First-principles data

Task: estimate the r2SCAN result for a F interstitial defect (F$_{i}$) in cubic palladium (Pd) [No. 225] (in equilibrium with F$_2$ at 1 bar, compound phases excluded) (remark: not checked against measurements; run without spin, though r2SCAN would give the crystal moments).
Answer: log10 of the equilibrium concentration of dissolved F in atoms per host atom at 100 °C -17.1, log10 of the equilibrium concentration of dissolved F in atoms per host atom at 400 °C -11.3 and log10 of the equilibrium concentration of dissolved F in atoms per host atom at 800 °C -8.5

Task: estimate the G0W0@r²SCAN + r²SCAN relaxation energies result for Au incorporated on the B sublattice (AuB) in monoclinic Al$_7$BN$_8$ [No. 8] (alloy with ordered site occupancies) (remark: spin-orbit coupling matters here, and is left out; less sure for a partly filled d or f shell; the host's gap may be too narrow; not converged with the cell's size; not checked against measurements).
Answer: charge-state transition level (-/2-) referenced to the VBM 2.65 eV

Q: What does PBEsol give for an O adatom on Au(111) (remark: the same calculation in r2SCAN+rVV10 missed its lab check on barriers)?
A: The lowest-barrier direction's hop activation energy is 0.503 eV.

Task: estimate the r2SCAN result for Cl substituting for Al at the Σ5 (310)[001] symmetric tilt grain boundary in θ-CuAl2 (1.1 solute atoms per nm²) (remark: may include another fault beside the boundary).
Answer: closest Cl-Al approach 2.43 Å, Bader charge of the Cl solute -1.07 e and additional expansion perpendicular to the boundary plane vs. the clean boundary 0.01 Å

Task: estimate the DD-r²SCAN result for a complex of a monovacancy and a Li interstitial defect (Vac$_{Ge}$–Li$_{i}$) in diamond-cubic germanium (net magnetization 1 μB (q = -2), 0 μB (q = -3)).
Answer: mass-weighted structural difference ΔQ = (Σ m$_i$ ΔR_i²)^½ between charge states -2 and -3 3.11 amu^½ Å and maximum atomic displacement between charge states -2 and -3 0.28 Å

Task: estimate the r2SCAN result for polar orthorhombic (Pca21) ZrO2 with Ca on 6.25% of the cation sites and W on 6.25% of the cation sites (stress-free, one quasi-random Zr28Ca2W2O64 cell, uniform polarization reversal through the tetragonal structure) (remark: not checked against measurements).
Answer: ferroelectric switching barrier 17.2 meV per formula unit, ΔE between final and initial polarization states, E$_{final}$ − E$_{initial}$, with dopants kept on their original sites -8.6 meV per formula unit and ½ΔP on switching, c-axis component 49.7 μC/cm2

Task: estimate the r²SCAN with half a core hole result for an O atom (neighbours Zn at 1.95 Å (which has 3 O), Zn at 1.95 Å (4 O), In at 2.08 Å (5 O); 3.38 Å from the defect) at an O vacancy (charge 0; the missing O was bonded to 1 In, 1 Ga and 2 Zn; nearest metals In at 1.9 Å, Zn at 2.0 Å, Zn at 2.2 Å, Ga at 2.3 Å and Zn at 3.6 Å) in reduced-density amorphous InGaZnO$_4$ (ρ = 5.53 g cm⁻³) (remark: such values missed their lab check; a learned potential made the glass).
Answer: O K-edge onset energy relative to that of the same atom in the defect-free cell -1.44 eV and O K-edge XANES centroid shift (same atom, with defect minus without) -0.24 eV

Task: estimate the HISS result for interstitial oxygen close to the interface between SiO$_2$ and GaN(1$\bar{1}$00) (0.7 Å from interface 1 in the amorphous SiO$_2$ layer, with 2 Ga and 1 Si nearest neighbors at charge +2 versus 1 Ga and 1 Si at charge -2) (remark: one site in one model; the same calculation in HSE06 missed its lab check).
Answer: E$_t$ − E$_v$ (0/-2), GaN 3.54 eV

Task: estimate the PBEsol result for Ni diffusion along the (11$\bar{2}$4)[1$\bar{1}$00] symmetric tilt grain boundary in hcp Ru (remark: the same calculation in r2SCAN missed its lab check).
Answer: E$_m$ of the Ni–vacancy complex on Ru sites, ∥ [1$\bar{1}$00] 2.03 eV, E$_m$ of the Ni–vacancy complex on Ru sites, ∥ [22$\bar{4}$$\bar{3}$] 1.75 eV, migration activation energy E$_m$ of interstitial(cy) Ni parallel to [1$\bar{1}$00] 2.32 eV and migration activation energy E$_m$ of interstitial(cy) Ni parallel to [22$\bar{4}$$\bar{3}$] 1.98 eV

Q: What does transition-state theory on HSE06-D3(BJ)//r²SCAN+rVV10 give for the reaction AsH2* + H* → AsH* + H2(g) (elimination from an adsorbed fragment; the group's H leaves with the other site's H) at two bonded surface atoms (Ge-AsH2 and Ge-H) on Si(110) slab with the remaining surface sites capped by H atoms (simulation cell of area 1.25 nm²) (remark: not checked against measurements)?
A: The base-10 logarithm of the rate constant in s⁻¹ for crossing the activation barrier at 400 °C is 0.4, the base-10 logarithm of the rate constant in s⁻¹ for crossing the activation barrier at 600 °C is 3.5, the base-10 logarithm of the rate constant in s⁻¹ for crossing the activation barrier at 800 °C is 5.5 and the base-10 logarithm of the rate constant in s⁻¹ for crossing the activation barrier at 1000 °C is 6.9.

Q: What does LAK on r²SCAN geometries give for an O atom (bonded to 3 Ga; 2.71 Å from the defect) at interstitial H (charge -1; as H on metal; nearest metals Ga at 1.7 Å, Ga at 1.8 Å, Ga at 2.7 Å, Ga at 2.9 Å and Zn at 3.2 Å) in amorphous indium gallium zinc oxide with an atomic ratio of In:Ga:Zn = 1:4:1 (remark: such values missed their lab check; a learned potential made the glass; usually not the lowest form at this charge)?
A: The nuclear quadrupole coupling constant C_Q of ¹⁷O is 5.44 MHz.

Task: estimate the r²SCAN+rVV10 result for a T-phase (P42/nmc) HfO$_2$ (001) film with 6 layers of metal ions and vacuum on both sides (planes indexed using lattice constants 3.6, 3.6, 5.2 Å, after adsorption of 4 H$_2$O on each face of the 25 Å² cell) (remark: not checked against measurements; it may have no barrier to the lower form; some molecules are loosely bound and turn easily; sensitive to the arrangement of H; only metastable; the k-mesh can miss a band edge).
Answer: IP (average of both sides) 7.42 eV and electron affinity χ (two-surface average) 2.38 eV

Task: estimate the LAK on r²SCAN geometries result for InAlP$_2$ in the P-4m2 structure with 3.12% substitution of In by Be (3.4×10²⁰ cm⁻³) (atomically ordered alloy, neutral dopants on a regular lattice, r2SCAN cell of the dopant-free crystal, SOC off) (remark: the same calculation in HSE06 missed its lab check).
Answer: m*$_{opt}$ along c (rigid-band model of the undoped host at the same hole density) 0.749 m₀ and optical effective mass perpendicular to the c axis of the undoped host in the rigid-band approximation at the same hole concentration 0.591 m₀

Q: What does r²SCAN ΔSCF give for Ge on Si's site next to Te on Si's site in diamond cubic Si [Fd-3m] (charge 0, atom: Si with 3 Si at 2.34 Å and 1 Te at 2.63 Å, 2.6 Å from the defect) (remark: such values missed their lab check; one k-point can split like atoms by about 0.3 eV; the frozen core may make Si's shifts 10 to 20% too large; less sure, as charge may have moved towards the hole)?
A: The Si 2p binding energy shift with respect to the pristine bulk is 0.28 eV and the ΔE$_B$(Si 2p) due to final-state effects (vs. the pristine host) is -0.37 eV.

Q: What does optB88-vdW on rev-vdW-DF2 geometries give for an ordered monolayer of the amine C6H7N (R-NH2 → RNH2*, R = phenyl) on wurtzite ZnO, clean (10$\bar{1}$0) surface (remark: this kind of calculation missed its lab check)?
A: The optimal packing density among 2.39, 2.98 and 3.98 (lowest energy per molecule) is 2.39 molecules/nm².

Task: estimate the r²SCAN+rVV10 result for a bilayer of GaSe-type GaInSe2 (Se-In-Ga-Se from the bottom) on SnSe2 with its upper layer shifted 5/6 of the cell's long diagonal from AbC CbbC stacking (planes lettered upward from the bottom, anions in caps, common lattice by strain, AbC AccA at slide fraction 1/3) (remark: not checked against measurements).
Answer: energy relative to AbC AccA stacking 51.15 meV per unit cell, distance from the top atomic plane of the lower layer to the bottom atomic plane of the upper layer 3.580 Å and Δφ (electrostatic potential in vacuum, above minus below) 284.0 mV

Task: estimate the PBEsol (partly with r²SCAN force constants) + T-matrix and Boltzmann transport result for La incorporated on the C sublattice (LaC) in 4H-silicon carbide (4H, La displaced from the h C lattice site, +2 charge state, 1 unpaired electron, no free-carrier scattering, defect density 1×10²⁰ /cm³, 300 K, relaxation time approximation) (remark: the same calculation in r2SCAN missed its lab check on dopants that give free carriers; the defect's scattering is probably a little low; leaves out scattering by the defect's spin or reorientation; from a small supercell, whose images affect the defect strongly; sensitive to a small gap between the defect's levels).
Answer: upper cutoff frequency for 50% of the cumulative phonon thermal conductivity 4.0 THz and MFP at the 50% point of the phonon thermal conductivity accumulation function 120 nm

Task: estimate the PBEsol on r²SCAN geometries result for Ti on Si's site (2.1 Å into the amorphous SiO2 from the electrode's outer plane; nearest its centre are Ti at 0.0 Å, O at 1.9 Å and O at 1.9 Å) in a stack of amorphous SiO$_2$ sandwiched between TiN(001) electrodes with 1.7 additional O atoms/nm² (remark: atoms' shifts narrowly missed their lab check; one small model of the interface).
Answer: defect-induced initial-state O 1s binding-energy shift for one atom 1.9 Å from the defect center (lower-valued of 2 site types at that distance) -0.95 eV, defect-induced initial-state O 1s binding-energy shift for one atom 1.9 Å from the defect center (higher-valued of 2 site types at that distance) -0.23 eV, defect-induced initial-state O 1s binding-energy shift for one atom 2.0 Å from the defect center (lower-valued of 2 site types at that distance) -0.89 eV, defect-induced initial-state O 1s binding-energy shift for one atom 2.0 Å from the defect center (higher-valued of 2 site types at that distance) 0.49 eV, defect-induced initial-state N 1s core-level shift for one atom 2.1 Å from the defect center 0.37 eV and defect-induced initial-state Si 2p core-level shift for one atom 2.6 Å from the defect center -0.21 eV

Q: What does ωB97M-V//r²SCAN+rVV10 give for the reaction Ni* + 2 HCl(g) + 2 CO(g) → Ni vacancy holding 2 H + NiCl2(CO)2(g) at a top Ni atom (originally bonded to 5 O) on bare NiO(100) (1.38 nm² cell) (remark: not checked against measurements)?
A: The total reaction energy per atom removed is -0.27 eV.

Q: What does harmonic transition-state theory on RPBE//rev-vdW-DF2 give for CH$_3$CCH$_3$* → CH$_3$CCH$_2$* + H* on η2-CuAl(001) (Al/Cu-terminated, axis convention b < c < a)?
A: The decadic logarithm of the forward rate coefficient in s⁻¹ at 200 °C is 3.5, the decadic logarithm of the forward rate coefficient in s⁻¹ at 300 °C is 5.3, the decadic logarithm of the forward rate coefficient in s⁻¹ at 400 °C is 6.6 and the log10 of the reverse rate constant in s⁻¹ at 300 °C, per site at unit coverages is 6.1.

Task: estimate the RPBE ΔSCF on r²SCAN+rVV10 geometries result for an I atom (bonded to Si, and to Si and Co of the surface; one of 2 alike) of intact adsorbed SiI4 on bare CoSi2(111), ending in a Si-Co-Si trilayer (coverage 0.91 per nm²) (remark: its lab check passed, but had no case like this; at best metastable, as a reacted form is lower).
Answer: I 3d5/2 core-level binding energy (CLBE, Fermi-level reference, aligned to one measured peak) 619.80 eV

Task: estimate the r²SCAN with HSE06 band edges + a polaron self-interaction correction result for Ta incorporated on the Ti sublattice (TaTi) in rhombohedral barium titanate (best-case growth conditions for incorporation, μ_Ta = 0 eV and μ_Ti = -0.67 eV with the elemental standard states as zero) (remark: not checked against measurements).
Answer: defect formation energy at the valence band maximum (q = 0) 0.10 eV

Q: What does r2SCAN give for a Ga atom (bonded to 4 O; 2.91 Å from the defect) at an O vacancy holding two H (charge 0; as two H on metals; the missing O was bonded to 2 Ga and 1 Zn; nearest metals Ga at 1.8 Å, Ga at 1.9 Å, Zn at 2.4 Å, Zn at 2.6 Å and Ga at 3.4 Å) in non-crystalline Ga-Zn oxide of metal composition Ga:Zn = 1:1 (remark: such values missed their lab check; a learned potential made the glass; includes a lasting rearrangement of the glass)?
A: The C_Q(⁷¹Ga) is -16.1 MHz and the asymmetry parameter of the nuclear quadrupole interaction is 0.53.

Task: estimate the RPBE//r²SCAN+rVV10 result for the reaction O-AlMe(OiPr)* + N2O → O-Al(OMe)(OiPr)* + N2 (oxidant's insertion; following O-H* + AlMe2(OiPr) → O-AlMe(OiPr)* + CH4; the grafted Al is bonded to one O and one OH of the surface) on α-Al$_2$O$_3$(0001) bearing 15.3 bridging OH per nm² (hydroxylated) (simulation cell of area 1.37 nm²) (remark: not checked against measurements).
Answer: binding energy of the reactant to the surface (negative if bound) 0.10 eV, overall reaction energy ΔE (isolated reactants → isolated products) -2.78 eV, net energy change for adsorption plus surface reaction, starting from separated reactants and excluding product desorption -2.67 eV and ΔE$_{des}$ (gaseous product) -0.11 eV